{"compound": "clean GaAs(110)", "system": "neutral S atom on As's site, 1.35 nm² cell", "method": "HSE06-D3(BJ)//r2SCAN+rVV10", "remark": "r2SCAN+rVV10 missed its lab check; its electronic state is in doubt; may include the trapping of the dopant's carrier", "segregation energy from the sixth atomic layer to the top atomic layer, negative if favourable [eV]": -1.03, "ΔE_seg from layer 6 to layer 2, negative when the atom prefers layer 2 [eV]": -0.48, "E_seg (layer 6 → layer 3), negative if favorable [eV]": -0.27, "segregation energy from the sixth to the fourth atomic layer, negative if favourable [eV]": -0.24}
{"compound": "bare r-TiO2(110) (r = rutile)", "system": "etch step *OH + *OH → *O + H2O(g) (H2O forming from OH and a neighbouring OH; once the site has reacted with 2 HCl), simulation cell with a 1.15 nm² cross-section parallel to the surface", "method": "HSE06-D3(BJ)//r2SCAN+rVV10", "remark": "not checked against measurements; a better way to the gas may need less; sensitive to the slab's thickness; the initial surface may have a lower form", "overall barrier including desorption (largest rise from any state to a later one) [eV]": 2.23}
{"compound": "amorphous In-Zn mixed oxide with a molar In-to-Zn ratio of 5:1", "system": "H atom (neighbours In at 1.90 Å (which has 5 O), In at 1.91 Å (4 O); nearest O at 2.42 and 2.70 Å) at an O vacancy holding one H (charge +1; as H on metal; the missing O was bonded to 4 In; nearest metals In at 2.0 Å, In at 2.3 Å, In at 2.5 Å, In at 2.9 Å and Zn at 3.4 Å)", "method": "HSE06 on r2SCAN geometries", "remark": "such values missed their lab check, which had only other elements; a learned potential made the glass", "²H C_Q [MHz]": 0.043, "quadrupolar asymmetry parameter η_Q": 0.77}
{"compound": "reduced-density amorphous InGaZnO4 (ρ = 5.53 g cm⁻³)", "system": "O atom (of a hydroxyl; neighbours Ga at 1.90 Å (which has 5 O), Zn at 2.10 Å (4 O), Zn at 2.13 Å (4 O); H at 0.993 Å; 0.99 Å from the defect) at interstitial H (charge +1; as a hydroxyl; nearest metals Ga at 2.3 Å, Zn at 2.4 Å, Zn at 2.5 Å, Zn at 2.5 Å and Ga at 2.9 Å)", "method": "r2SCAN with half a core hole", "remark": "such values missed their lab check; a learned potential made the glass", "O K-edge XAS onset shift vs. the same atom in the defect-free structure [eV]": 2.54, "defect-induced shift of the same atom's O K-edge absorption centroid [eV]": 1.30}
{"compound": "SiHCl3* → SiCl3* + H* on Mo-precovered, Si-terminated tetragonal MoSi2(112) (19.4 Mo/nm²)", "system": "1.24 nm² of surface per periodic cell", "method": "rev-vdW-DF2", "remark": "this method missed its lab check on clean surfaces' barriers; the path may rise further; only an estimate, as no saddle converged; further bonds break past the saddle", "transition-state energy relative to the gas-phase reactant [eV]": -0.89}
{"compound": "dimerized Si(100)-(2×1) with one terminal Si-Cl bond per dimer atom", "system": "etch step FNO(g) → F (held as an anion, near the surface but with no covalent bond to it) + NO (near the surface, with no covalent bond to it), with none of the surface's bonds parted, where the NO is held as a cation (the first reaction of FNO near the Si-Si back bond of (*Si)2(*SiCl)SiCl), computational cell spanning 1.18 nm² in the surface plane", "method": "HSE06-D3(BJ)//r2SCAN+rVV10", "remark": "its k-points omit Γ, so the gap may be too wide; the saddle may be that of another motion", "calculated gap between the highest occupied and lowest unoccupied levels of the thin slab at the TS, including surface states [eV]": 1.14}
{"compound": "amorphous mixed oxide of indium, gallium and zinc in the atomic proportions 4:2:3", "system": "O atom (bonded to 3 In and 1 Zn; 2.58 Å from the defect) at an O vacancy holding one H (charge -1; as H on metal; the missing O was bonded to 1 In, 1 Ga and 2 Zn; nearest metals Zn at 1.6 Å, Ga at 1.7 Å, Zn at 2.0 Å, In at 2.6 Å and Zn at 3.2 Å)", "method": "HSE06 on r2SCAN geometries", "remark": "such values missed their lab check; a learned potential made the glass; it may ionize in a larger cell; metals trap two of the electrons, and in HSE06 such forms are almost never as stable as charge +1", "¹⁷O QCC (C_Q) [MHz]": -2.75}
{"compound": "Ge-doped ZnO (P63mc, 2.78% of Zn sites substituted, 1.2×10²¹ cm⁻³)", "system": "non-SOC calculation, ordered array of charge-neutral dopants, undoped r2SCAN cell parameters, dopant point group 3m", "method": "TASK on r2SCAN geometries", "remark": "not checked against measurements; another form is close in energy, and other methods may prefer it", "E_F − E_C (undoped host with the same number of electrons in jellium) [eV]": 1.641}
{"compound": "initially bare α-Al2O3(1-102), after adsorbing 12.3 HF per nm²", "system": "removal of one surface atom as AlF3(g), 1.22 nm² cell", "method": "rev-vdW-DF2//r2SCAN+rVV10", "remark": "not checked against measurements; a rebuilt layer, which a real surface needn't reach; an upper bound", "lowest removal energy found among the sites, with any ligands supplied by the surface [eV]": 2.35}
{"compound": "cristobalite-like GeSe2", "space_group": "I-42d, tetragonal", "system": "Nb_Ge center", "method": "HSE06", "nearest-neighbor Nb-Se distance (charge state +1) [Å]": 2.41, "off-center distance of the Nb dopant, charge state +1 [Å]": 0.03, "nearest-neighbor Nb-Se distance (charge state 0) [Å]": 2.43, "off-center distance of the Nb dopant, charge state 0 [Å]": 0.01, "nearest-neighbor Nb-Se distance (charge state -2) [Å]": 2.47, "off-center distance of the Nb dopant, charge state -2 [Å]": 0.34}
{"compound": "reaction of 5 TiI4(g) with 30 SiH2Cl2(g) to give Ti5Si3(s), 20 SiCl3I(g), 16 H2(g) and 7 SiH4(g)", "method": "ωB97M-V with measured sublimation enthalpies and rev-vdW-DF2's formation energy of the solid", "remark": "this method missed its lab check", "enthalpy of reaction at 298 K [eV]": -3.32}
{"compound": "the aqueous cleavage of the Zn-Se bond of Zn(OH)(H2O)2-SeH (a cluster model of ZnSe) by HBr", "system": "3 further explicit waters, etchant at 1 mol/L, its parts already together, a path on which the metal first binds the new group", "method": "ωB97M-V/SMD//B3LYP-D4", "remark": "this method missed its lab check; the change with temperature is unreliable; the metal has fewer neighbors than in many solids, so may react far more easily than its film; the metal may hold too few waters; ωB97M-V's barriers on metals are below measured ones", "ΔG‡ at 80 °C (maximum rise in G from the reactants or any prior minimum) [kJ/mol]": 47.7, "log10 of the Eyring rate constant per bond (s⁻¹) at 80 °C and 1 M preassociated etchant": 5.8}